Calculated properties

SnMn₄Se₂Te₃ (space group I4̄m2) by HSE → calculated bandgap 1.0 eV
PbSnMgTe₃ (space group Imm2), ε_biax = +1% in the (100) plane by HSE → calculated smallest valence-to-conduction band gap at the same k-point 1.232 eV, strain energy per atom 1.580 meV per atom, average of the two in-plane principal stresses (tension taken as positive) 0.810 GPa
ZrMn₄In (space group F4̄3m), up-up-down-down magnetic structure by GGA-PBEsol → D(E) averaged from about 0.2 eV below to about 0.2 eV above E_F 1.123 states/eV per atom, largest local spin magnetic moment μ_spin 1.194 μ_B, energy relative to the solution from a ferromagnetic initial guess -5.691 meV per Mn atom
ordered Ag₂ZnSiSe₀.₅S₀.₅Te₃ (space group P1) by GGA-PBEsol → volume per atom 27 A^3/atom
δ-WN, under +4.5% shear between [0001] and [11̄00] by HSE → D(E) averaged from about 0.2 eV below to about 0.2 eV above E_F 0.442 states/eV per atom, avg. Fermi velocity v_F 7.911 10⁵ m/s, strain energy per atom 8.911 meV per atom, shearing stress 5.970 GPa
RhCo2Ni2Al5 (space group P4/mmm) by GGA-PBEsol → enthalpy of formation -0.7 eV atom⁻¹
C₁₈H₁₀Cl₂O₂S₂ (space group P1̄), under uniaxial strain of +1.5% in the [100] direction, other dimensions fixed by r²SCAN → CBM effective mass 5.54 m0
MnFe₃Ni₁₂ (space group P4/mmm), uniaxial [110] strain of +0.5% by MEAM (force field) → volume per atom 11 A^3/atom
PdPtLiZn (space group I4/mmm) by GGA-PBEsol → lowest q = 0 optical phonon frequency ν_opt (minus sign if imaginary) 91.40 cm⁻¹
TaNi₅ (space group P6̄2m) by EAM (force field) (remark: without LO-TO splitting) → highest Γ-point phonon frequency 301 cm⁻¹
Hf6Al2O (space group P-3m1) by vdW-DF3-opt1 → D(E) averaged from about 0.2 eV below to about 0.2 eV above E_F 0.942 states/eV per atom
Ba2MnZnO2SeS (space group P3m1), no spin by GGA-PBEsol → volume per atom 20 A^3/atom
In₃As₂Sb (space group Immm), ε_biax = +1% in the (001) plane by r²SCAN → length of lattice vector a 4.073 Å, cell parameter along the b axis 5.909 Å, unit cell dimension c 12.46 Å, density ρ 6.821 g/cm3, average nearest-neighbor distance 2.831 Å, shortest bond length from As to its first coordination sphere 2.784 Å
TaMo₄S₆Se₄ (space group P3m1) by vdW-DF-cx (remark: doubtful: it includes the strain energy of another functional's geometry) → enthalpy of formation -0.8 eV atom⁻¹
C₄H₆N₂Te₂Pb (space group Pmmn), external pressure of 1 GPa by LDA → calculated smallest valence-to-conduction band gap at the same k-point 1.397 eV
Hf₂MnIn (space group P4/mmm) by r²SCAN → bulk modulus K 134 GPa
V₂Cr₄C₃N₃ (space group P3m1) by PET-OMat-S (machine-learned potential) → elastic modulus C44 234.4 GPa, Poisson's ratio (Hill) 0.208, v_L (polycrystal) 10.37 km/s, transverse sound velocity v_t of the polycrystalline aggregate 6.294 km/s, Debye temperature Θ_D from the average sound velocity 1021 K
AsSb₅ (space group Cm), ε_biax = -1.6% in the (001) plane by r2SCAN+D3(BJ) → D(E) averaged from about 0.2 eV below to about 0.2 eV above E_F 0.058 states/eV per atom, strain energy per atom 2.386 meV per atom, average of the two in-plane principal stresses (tension taken as positive) -0.778 GPa
Co₂Cu₂Ni₃ (space group Cm) by SevenNet-l3i5 (machine-learned potential) → bulk modulus K 224 GPa
Cu4ZnCdSi2S4Se4 (space group P1), +1% uniaxial strain along [010] by r²SCAN → length of lattice vector a 6.581 Å, cell parameter along the b axis 6.698 Å, unit cell dimension c 7.721 Å, density ρ 4.803 g/cm3, average nearest-neighbor distance 2.261 Å, shortest bond length from S to its first coordination sphere 2.140 Å
V7Ru (space group I4/mmm), -1.5% uniaxial strain along [001] by r²SCAN → length of lattice vector a 4.228 Å, unit cell dimension c 11.72 Å, density ρ 7.255 g/cm3, average nearest-neighbor distance 2.547 Å, shortest bond length from V to its first coordination sphere 2.538 Å, longest V–X distance (X = first-shell neighbor) 2.992 Å
RuCrCoGa (space group F4̄3m) by r2SCAN-L → enthalpy of formation -0.2 eV atom⁻¹
IrCu₃Al₆ (space group P3m1) by r²SCAN → length of lattice vector a 4.154 Å, unit cell dimension c 9.981 Å, density ρ 6.066 g/cm3, average nearest-neighbor distance 2.462 Å
SnSi₅ (space group P2/c) by GFN1-xTB (tight binding) → lowest q = 0 optical phonon frequency ν_opt (minus sign if imaginary) 65.15 cm⁻¹